{"formula": "Au₇Ag₄Pd", "sg": "P3m1", "xc": "RPBE", "remark": "on (0001)", "PZC (RPBE) [V]": 0.04, "Cdl (RPBE) [μF/cm²]": 14.7}